Calculated properties

formula & space group & case & theory & remark & result \\
\hline
α-aluminum oxide & No. 167 & Y atom occupying an Al lattice site complexed with a missing Al atom, lowest-energy structure on the migration pathway & DFT-r2SCAN & a rival form or path lies close; not checked against measurements & minimum principal component of the elastic dipole tensor, charge state -3, Fermi level at the valence band maximum (positive for expansion) 1.5 eV; median eigenvalue of P_ij for q = -3 and E_F = E_v (positive = lattice expansion) 41.7 eV; largest principal value of the elastic dipole tensor in charge state -3 with the Fermi level at the VBM (positive for lattice expansion) 41.7 eV \\
gallium(III) nitride & - & Mn atom occupying a Ga lattice site, energetically preferred configuration in each charge state & DFT-r2SCAN & not checked against measurements & minimum principal component of the elastic dipole tensor, charge state +1, Fermi level at the valence band maximum (positive for expansion) -4.6 eV; median eigenvalue of P_ij for q = +1 and E_F = E_v (positive = lattice expansion) -0.9 eV; largest principal value of the elastic dipole tensor in charge state +1 with the Fermi level at the VBM (positive for lattice expansion) 5.1 eV \\
hafnia & No. 29 & Si atom occupying a Hf lattice site complexed with a missing O atom, energetically preferred configuration in each charge state & DD-r2SCAN & not checked against measurements & P_min (q = 0), lowest principal value of the elastic dipole tensor P_ij (P > 0 for expansion) -6.0 eV; P_2 (q = 0), elastic dipole tensor eigenvalue with P_1 ≤ P_2 ≤ P_3 (positive for expansion) 3.3 eV; largest eigenvalue of the defect force-dipole tensor at charge 0 (positive when the defect expands the lattice) 4.9 eV \\
diamond (carbon) & - & interstitial N, energetically preferred configuration in each charge state & DFT-HSE06 & - & P_min (q = 0), lowest principal value of the elastic dipole tensor P_ij (P > 0 for expansion) 11.8 eV; P_2 (q = 0), elastic dipole tensor eigenvalue with P_1 ≤ P_2 ≤ P_3 (positive for expansion) 13.8 eV; largest eigenvalue of the defect force-dipole tensor at charge 0 (positive when the defect expands the lattice) 59.7 eV \\
4H-silicon carbide & No. 186 & As atom occupying a Si lattice site complexed with a missing Si atom, lowest-energy structure on the migration pathway & DFT-HSE06 & a rival form or path lies close; the supercell may bias an open shell's anisotropy; not checked against measurements & minimum principal component of the elastic dipole tensor, charge state -2, Fermi level at the valence band maximum (positive for expansion) 3.1 eV; median eigenvalue of P_ij for q = -2 and E_F = E_v (positive = lattice expansion) 7.4 eV; largest principal value of the elastic dipole tensor in charge state -2 with the Fermi level at the VBM (positive for lattice expansion) 14.5 eV \\
beta-Ga2O3 & C2/m & N on O's site next to Si on Ga's site, in its lowest form at each charge & DD-r2SCAN & the pair may not be bound; the supercell may bias an open shell's anisotropy; not checked against measurements & minimum principal component of the elastic dipole tensor, charge state +1, Fermi level at the valence band maximum (positive for expansion) -5.7 eV; median eigenvalue of P_ij for q = +1 and E_F = E_v (positive = lattice expansion) -2.0 eV; largest principal value of the elastic dipole tensor in charge state +1 with the Fermi level at the VBM (positive for lattice expansion) -1.8 eV \\
HZO & No. 7 & missing Zr atom, atomically ordered alloy, global-minimum geometry for each charge state q & DFT-r2SCAN & not checked against measurements & minimum principal component of the elastic dipole tensor, charge state -2, Fermi level at the valence band maximum (positive for expansion) -4.0 eV; median eigenvalue of P_ij for q = -2 and E_F = E_v (positive = lattice expansion) 7.6 eV; largest principal value of the elastic dipole tensor in charge state -2 with the Fermi level at the VBM (positive for lattice expansion) 18.2 eV \\
aluminum nitride & - & P atom occupying an Al lattice site, energetically preferred configuration in each charge state & DFT-r2SCAN & not checked against measurements & P_min (q = 0), lowest principal value of the elastic dipole tensor P_ij (P > 0 for expansion) -0.5 eV; P_2 (q = 0), elastic dipole tensor eigenvalue with P_1 ≤ P_2 ≤ P_3 (positive for expansion) -0.5 eV; largest eigenvalue of the defect force-dipole tensor at charge 0 (positive when the defect expands the lattice) 14.4 eV \\
IGZO & No. 10 & Sn atom occupying an In lattice site complexed with a Zn antisite on the Ga site, chemically ordered cations, lowest-energy relaxed structure in each charge state & HSEsol & not checked against measurements & P_min (q = 0), lowest principal value of the elastic dipole tensor P_ij (P > 0 for expansion) -0.3 eV; P_2 (q = 0), elastic dipole tensor eigenvalue with P_1 ≤ P_2 ≤ P_3 (positive for expansion) 1.0 eV; largest eigenvalue of the defect force-dipole tensor at charge 0 (positive when the defect expands the lattice) 2.4 eV \\
zinc-blende SiGe & - & Ga atom occupying a Si lattice site complexed with interstitial H, atomically ordered alloy, global-minimum geometry for each charge state q & DFT-r2SCAN & the pair may not be bound; not checked against measurements & minimum principal component of the elastic dipole tensor, charge state -2, Fermi level at the valence band maximum (positive for expansion) 1.5 eV; median eigenvalue of P_ij for q = -2 and E_F = E_v (positive = lattice expansion) 3.6 eV; largest principal value of the elastic dipole tensor in charge state -2 with the Fermi level at the VBM (positive for lattice expansion) 3.8 eV \\
bixbyite In2O3 & Ia-3 & C on O's site next to C on O's site, in its lowest form at each charge & DD-r2SCAN & not checked against measurements & minimum principal component of the elastic dipole tensor, charge state +4, Fermi level at the valence band maximum (positive for expansion) 23.0 eV; median eigenvalue of P_ij for q = +4 and E_F = E_v (positive = lattice expansion) 24.5 eV; largest principal value of the elastic dipole tensor in charge state +4 with the Fermi level at the VBM (positive for lattice expansion) 27.5 eV \\
diamond-cubic Ge & Fd-3m & interstitial vanadium (V, which isn't a vacancy), in the lowest form on its migration path & DFT-r2SCAN & this method missed its lab check & minimum principal component of the elastic dipole tensor, charge state +1, Fermi level at the valence band maximum (positive for expansion) 4.7 eV; median eigenvalue of P_ij for q = +1 and E_F = E_v (positive = lattice expansion) 6.0 eV; largest principal value of the elastic dipole tensor in charge state +1 with the Fermi level at the VBM (positive for lattice expansion) 6.0 eV \\
zinc(II) selenide & - & interstitial H complexed with interstitial H, energetically preferred configuration in each charge state & DFT-HSE06 & the pair may not be bound; not checked against measurements & minimum principal component of the elastic dipole tensor, charge state +2, Fermi level at the valence band maximum (positive for expansion) 11.0 eV; median eigenvalue of P_ij for q = +2 and E_F = E_v (positive = lattice expansion) 12.8 eV; largest principal value of the elastic dipole tensor in charge state +2 with the Fermi level at the VBM (positive for lattice expansion) 15.6 eV \\
alpha-MoSi2 & I4/mmm & vacancy of Mo & DFT-PBEsol & not checked against measurements & lowest eigenvalue of the elastic dipole tensor (positive for lattice expansion) -5.3 eV; median of the three elastic dipole tensor eigenvalues (positive when the crystal tends to expand) -5.3 eV; largest principal value of the elastic dipole tensor (positive for lattice expansion) -1.3 eV \\
β-silicon nitride & No. 176 & B atom occupying a Si lattice site, energetically preferred configuration in each charge state & DFT-r2SCAN & not checked against measurements & minimum principal component of the elastic dipole tensor, charge state -1, Fermi level at the valence band maximum (positive for expansion) -11.5 eV; median eigenvalue of P_ij for q = -1 and E_F = E_v (positive = lattice expansion) -10.7 eV; largest principal value of the elastic dipole tensor in charge state -1 with the Fermi level at the VBM (positive for lattice expansion) -10.6 eV \\
tungsten & - & substitutional Ru atom complexed with a monovacancy, lowest-energy structure on the migration pathway & RPBE & the same calculation in PBEsol missed its lab check & lowest eigenvalue of the elastic dipole tensor (positive for lattice expansion) -14.1 eV; median of the three elastic dipole tensor eigenvalues (positive when the crystal tends to expand) -13.5 eV; largest principal value of the elastic dipole tensor (positive for lattice expansion) -13.5 eV \\
gallium(III) phosphide & - & N atom occupying a P lattice site complexed with interstitial H, energetically preferred configuration in each charge state & DD-r2SCAN & not checked against measurements & minimum principal component of the elastic dipole tensor, charge state -1, Fermi level at the valence band maximum (positive for expansion) -11.7 eV; median eigenvalue of P_ij for q = -1 and E_F = E_v (positive = lattice expansion) -10.1 eV; largest principal value of the elastic dipole tensor in charge state -1 with the Fermi level at the VBM (positive for lattice expansion) -9.7 eV \\
magnesia & - & B atom occupying a Mg lattice site complexed with a missing O atom, energetically preferred configuration in each charge state & DFT-HSE06 & the supercell may bias an open shell's anisotropy; not checked against measurements & minimum principal component of the elastic dipole tensor, charge state +2, Fermi level at the valence band maximum (positive for expansion) 3.0 eV; median eigenvalue of P_ij for q = +2 and E_F = E_v (positive = lattice expansion) 5.1 eV; largest principal value of the elastic dipole tensor in charge state +2 with the Fermi level at the VBM (positive for lattice expansion) 10.4 eV \\
B20 cobalt monosilicide & No. 198 & Fe atom occupying a Co lattice site & RPBE & not checked against measurements & lowest eigenvalue of the elastic dipole tensor (positive for lattice expansion) 0.2 eV; median of the three elastic dipole tensor eigenvalues (positive when the crystal tends to expand) 1.1 eV; largest principal value of the elastic dipole tensor (positive for lattice expansion) 1.1 eV \\
L12 scandium trialuminide & - & In atom occupying an Al lattice site & RPBE & not checked against measurements & lowest eigenvalue of the elastic dipole tensor (positive for lattice expansion) 3.5 eV; median of the three elastic dipole tensor eigenvalues (positive when the crystal tends to expand) 4.3 eV; largest principal value of the elastic dipole tensor (positive for lattice expansion) 4.3 eV \\
silicon & - & substitutional Al atom complexed with interstitial Na, energetically preferred configuration in each charge state & DD-r2SCAN & - & P_min (q = 0), lowest principal value of the elastic dipole tensor P_ij (P > 0 for expansion) 11.2 eV; P_2 (q = 0), elastic dipole tensor eigenvalue with P_1 ≤ P_2 ≤ P_3 (positive for expansion) 11.2 eV; largest eigenvalue of the defect force-dipole tensor at charge 0 (positive when the defect expands the lattice) 12.4 eV \\
anatase (titania) & - & Cu atom occupying a Ti lattice site, energetically preferred configuration in each charge state & DFT-HSE06 & the supercell may bias an open shell's anisotropy; not checked against measurements & minimum principal component of the elastic dipole tensor, charge state -1, Fermi level at the valence band maximum (positive for expansion) -2.4 eV; median eigenvalue of P_ij for q = -1 and E_F = E_v (positive = lattice expansion) 1.6 eV; largest principal value of the elastic dipole tensor in charge state -1 with the Fermi level at the VBM (positive for lattice expansion) 1.6 eV \\
hexagonal lanthana & No. 164 & Cu atom occupying a La lattice site, energetically preferred configuration in each charge state & DD-r2SCAN & the supercell may bias an open shell's anisotropy; not checked against measurements & minimum principal component of the elastic dipole tensor, charge state -1, Fermi level at the valence band maximum (positive for expansion) -8.0 eV; median eigenvalue of P_ij for q = -1 and E_F = E_v (positive = lattice expansion) -0.5 eV; largest principal value of the elastic dipole tensor in charge state -1 with the Fermi level at the VBM (positive for lattice expansion) 2.1 eV \\
copper & - & substitutional Al atom complexed with a monovacancy, lowest-energy structure on the migration pathway & RPBE & a rival form or path lies close; the same calculation in PBEsol missed its lab check & lowest eigenvalue of the elastic dipole tensor (positive for lattice expansion) -1.7 eV; median of the three elastic dipole tensor eigenvalues (positive when the crystal tends to expand) -1.7 eV; largest principal value of the elastic dipole tensor (positive for lattice expansion) -1.2 eV \\